Calculated properties

## NiBaF₆ (R3̄m), element: F
an NMR calculation (GIPAW in PBEsol, calibrated on measured shifts) results
mean shift of ¹⁹F: -253 ppm